We ran HSE06-D3(BJ)//r2SCAN+rVV10 on the etch step (*O)2SiF2 + HCl(g) → (*O)SiClF2 + *OH (HCl breaking the Si-O back bond) on silanol-terminated alpha-quartz SiO₂ (0001) surface, 9.7 OH nm⁻², all geminal (1.44 nm² surface cell) (remark: r2SCAN+rVV10 missed its lab check on barriers; a higher saddle may lie on the way; the saddle covers only a later part of the step; the saddle covers only part of the step) and found that its Ea,rev is 0.44 eV.
When an O atom (bonded to 1 Ga and 2 Zn at 1.89 to 1.95 Å) in amorphous 1:1:2 indium-gallium-zinc oxide (pristine, quenched model 4) is calculated with LAK on r2SCAN geometries (remark: such values missed their lab check; a learned potential made the glass), the ¹⁷O C_Q is 4.49 MHz.
When Si–Ge bond cleavage in Si(GeH₃)(OH)₂-GeH₃ (a cluster model of SiGe) by OH⁻ in aqueous solution (3 added explicit waters, c(etchant) = 1 mol/L, along the associative path) is calculated with r2SCAN-D4/SMD//B3LYP-D4 (remark: this method missed its lab check; ωB97M-V's barriers for Ge and SiGe are far above those from measured etch rates), the largest free energy barrier at 25 °C measured from the reactants or any preceding minimum is 52.0 kJ/mol and the common logarithm of the transition-state theory (TST) rate per bond per second in 1 molar etchant at 25 °C is 3.7.
We ran r²SCAN on grain-boundary S in fcc Cu (Σ17 symmetric tilt, (410) plane, [001] axis) (one segregated atom for every 0.79 nm² of boundary) (remark: only its sign was checked against measurements) and found that its free-surface minus interface segregation energy per solute atom (Rice-Wang, negative = embrittling), with the most stable site on either fracture surface is -1.77 eV and its change in ideal work of separation per area, solute in its most stable free-surface site on either side is -0.36 J m⁻².
When LuNiGa₄ [Cmcm, No. 63] (r2SCAN cell and atomic positions, with b > c > a) is calculated with GGA-PBEsol, the (ρ₀λ)_a, constant mean free path is 12.1 ×10⁻¹⁶ Ω m², the product of bulk resistivity and electron mean free path for current along b, with constant mean free path is 25.2 ×10⁻¹⁶ Ω m², the resistivity–mean free path product for transport along c, constant-λ approximation is 14.8 ×10⁻¹⁶ Ω m² and the ρλ (constant λ, from direction-averaged σ) is 15.8 ×10⁻¹⁶ Ω m².
When a Ga atom (bonded to 4 O; 2.41 Å from the defect) at interstitial H (charge +1; as a hydroxyl; nearest metals Zn at 2.3 Å, Ga at 2.4 Å, Ga at 2.7 Å, Zn at 2.8 Å and Zn at 3.2 Å) in amorphous 1:1:4 indium-gallium-zinc oxide is calculated with LAK on r2SCAN geometries (remark: such values missed their lab check; a learned potential made the glass; includes a lasting rearrangement of the glass), the NQCC C_Q for Ga-71 is 10.5 MHz.
When GaN in the flat-layer P6_3/mmc-type hexagonal structure (planarity imposed), 33.3% of cation sites occupied by Sc (σ = 0, single SQS configuration, Ga₃₂Sc₁₆N₄₈) is calculated with LDA (remark: not checked against measurements), the E − Ewz is 180.8 meV per formula unit.
When layer of Zn adatoms on the (0001) surface of Co (surface cell area 0.85 nm²) is calculated with optB88-vdW//rev-vdW-DF2 (remark: not checked against measurements; lies above a mixture of thinner and denser layers in rev-vdW-DF2), the mean adsorption energy (per adsorbate, negative for favorable adsorption) at a surface density of 4.7 nm⁻² is -1.40 eV, the mean adsorption energy (per adsorbate, negative for favorable adsorption) at a surface density of 7.1 nm⁻² is -1.45 eV and the mean adsorption energy (per adsorbate, negative for favorable adsorption) at a surface density of 9.4 nm⁻² is -1.45 eV.
When wurtzite AlN with Mg on 12.5% of the cation sites and W on 4.17% of the cation sites (stress-free, one quasi-random Al40Mg6W2N48 cell) is calculated with GGA-PBEsol, the static dielectric tensor component ε11 = ε22 at constant strain (3 ∥ c) is 9.13 and the static dielectric constant parallel to c at constant strain, ε∥^S is 11.66.
When restructured a-Si₃N₄ with NH₂ and NH groups after substituting F for 2.6 NH₂ groups per nm² (1.16 nm² surface cell) is calculated with r2SCAN+rVV10 (remark: one patch of a glass that a learned potential made), the shift of the vacuum level from the unmodified surface, relative to the potential deep in the slab is 0.81 eV.
We ran r²SCAN on vacancy-mediated tin diffusion on the silicon sublattice in Si (path: the lowest for long-range travel, charge -1) (remark: this method missed its lab check) and found that its migration volume (positive if pressure raises the barrier) is -4.2 Å3, its lowest slope of migration energy vs. tensile biaxial strain in the (001) plane among hop orientations is -1 meV/%, its rate of change of the diffusion barrier with equibiaxial tensile strain in the (001) plane, highest value over orientations is 82 meV/%, its min. dE_m/dε over orientations (uniaxial stress ∥ [110], tensile ε > 0) is -79 meV/% and its largest (most positive) strain coefficient of the migration energy among orientations, under uniaxial tension along [110] is 93 meV/%.
When zinc on the gallium site (ZnGa) in GaN (charge 0, spin 1/2, about Cs symmetry, nucleus: Ga with 4 N at 1.92 to 1.96 Å, 3.28 Å from the atom with the most spin) is calculated with r2SCAN on HSE06 geometries (remark: the isotropic part lacks core polarization; in a test radical the isotropic part was over 25% off the all-electron value), the gallium-69 contact hyperfine constant is -18.7 MHz and the anisotropic part (A∥ − a_iso)/2 of the ⁶⁹Ga hyperfine interaction is 1.53 MHz.
We ran ωB97X-D3(BJ) on gaseous InFCl2 (name: dichlorofluoroindium) and found that its Hirshfeld charge on In is 0.77 e, its Hirshfeld charge on F is -0.34 e and its per-atom Cl Hirshfeld charge is -0.21 e.
When a complex of a copper interstitial defect and carbon on the oxygen site (Cuᵢ–C_O) in monoclinic HfO₂ [P2₁/c, No. 14] (most favourable atomic arrangement for each defect charge) is calculated with HSE06 (remark: the supercell may bias an open shell's anisotropy; not checked against measurements), the P_min (q = 0), lowest principal value of the elastic dipole tensor Pij (P > 0 for expansion) is 9.7 eV, the intermediate principal elastic dipole component, charge 0 (sign convention: positive = expansive) is 11.9 eV and the maximum eigenvalue of the elastic dipole tensor Pij for q = 0 (positive = expansive) is 20.5 eV.
When one impact of a neutral 8 eV He atom on bare W(100) (incident along the normal, on a line that passes 0.53 Å from W at the top and 1.73 Å from W 1.5 Å below the top, slab at 0 K, at the moment of the greatest force on the projectile) is calculated with RPBE on r2SCAN geometries (remark: not checked against measurements; one trajectory, not a mean), the potential energy referenced to the undisturbed surface and a distant projectile is 7.22 eV.
We ran r²SCAN on an O atom (neighbours Ga at 1.82 Å (which has 4 O), Ga at 1.89 Å (4 O), In at 2.24 Å (6 O); 1.53 Å from the defect) at an O vacancy (charge +2; the missing O was bonded to 2 Ga and 1 Zn; nearest metals Ga at 1.9 Å, Ga at 2.0 Å, Zn at 2.7 Å, Zn at 2.8 Å and Zn at 3.2 Å) in InGaZnO₄ quenched into the amorphous state at 3 K ps⁻¹ (remark: such values missed their lab check; a learned potential made the glass) and found that its ¹⁷O C_Q is 3.57 MHz and its asymmetry ηQ of the quadrupole coupling tensor is 0.37.
We ran GGA-PBEsol on perovskite SrTiO3 with 2 Na for Sr and 1 O vacancy in 4 formula units (lowest arrangement found, stress-free, space group Cm, pseudocubic axes a ≤ b ≤ c, single domain at 0 K and fixed strain) (remark: the same calculation in r2SCAN+rVV10 missed its lab check; omits the quantum motion that keeps real SrTiO3 non-polar) and found that its a-axis relative permittivity between −1 and +1 MV/cm is 44.4, its induced dipole moment per unit volume along a at 1 MV/cm is 3.85 μC cm⁻² and its dielectric energy density under a field of 1 MV/cm applied along a is 1.90 J/cm³.
We ran rev-vdW-DF2 on the reaction Rh(cod)(Cp)* + O* → Rh(cyclo[CCHCHCHCH])(cod)* + OH* on Rh(111) precovered with 7.6 O per nm² (1.57 nm² cell, cod: 1,5-cyclooctadiene) (remark: the layer rearranges into a higher form than its reference, and a lower one may exist; the search may have missed a lower arrangement of the layer) and found that its stretched C-H bond length in the TS geometry (bond breaking) is 1.38 Å, its length of the forming H-O bond in the transition state is 1.33 Å, its absolute value of the transition-state imaginary frequency, frozen slab is 1330 1/cm, its Bader charge on the adsorbate in the transition state (net) is -0.11 e and its ZPE correction to the forward barrier is -0.14 eV.
When diffusion of subsurface O toward the Si-terminated C54-TiSi₂(111) surface (axes a < b < c, the most weakly bound atom of an adsorbed layer of 10.3 O atoms/nm² (7 per cell), with the others left on the surface, from its most stable site 2.15 to 4.3 Å deep to that up to 2.15 Å deep) is calculated with r2SCAN+rVV10 on rescaled rev-vdW-DF2 geometries (remark: not checked against measurements; the clean surface is partly reconstructed), the zero-point-exclusive overall barrier height is 0.26 eV.
When the gas-phase reaction cyclo[C(CH3)(SiH3)CHCHCHCH] → cyclo[C(CH2)CHCHCHCH] + SiH4 is calculated with RPBE//PBE0-D3(BJ) (remark: the same calculation in ωB97M-V missed its lab check on main-group barriers), the activation enthalpy at 298 K (one step) is 267.0 kJ/mol.
When a free-standing (100) slab, 2.94 nm thick, of Pt [Fm3̄m, No. 225] (15-monolayer film, J ∥ [001], 300 K) is calculated with RPBE on rescaled PBEsol geometries (remark: not checked against measurements), the Sharvin conductance per unit width is 63.3 G₀/nm, the area-specific ballistic conductance G_bal/A is 1.64 ×10¹⁵ S/m², the ballistic conductance per unit area relative to bulk is 0.796 and the (σ/τ)/(σ/τ)_bulk at equal constant τ is 0.632.
When the reaction HCl(g) → HCl(surface, split or whole) on initially bare rutile SnO₂(110) surface at HCl coverage of 0.8 nm⁻² (1.29 nm² surface cell) is calculated with HSE06//r2SCAN+rVV10 (remark: not checked against measurements; sensitive to the slab's thickness), the avg. reaction energy, zero to current coverage is -2.16 eV.
We ran r2SCAN+rVV10 on layer-ordered wurtzite AlN with B on 16.7% of cation sites, filling one basal plane after the next adjacent one (stress-free conditions, Al₄₀B₈N₄₈ computational cell, 48 formula units reversing polarization by the lowest-barrier unconstrained path located) (remark: not checked against measurements) and found that its ferroelectric switching energy barrier is 79.2 meV per formula unit.
We ran ωB97M-V/SMD//B3LYP-D4 on TS3 of the aqueous Si(NHSiH₃)₂(OH)-NHSiH₃ + H₃PO₄ reaction (Si–N cleavage, cluster model of SiN_x) (3 further explicit waters, etchant at 1 mol/L, associative path; at this point: Si-N breaks) and found that its Si-N WBO (bond to leaving group) is 0.15, its net atomic charge of the silicon centre from intrinsic atomic orbitals is 1.82 e and its IAO partial charge of the leaving nitrogen atom is -0.99 e.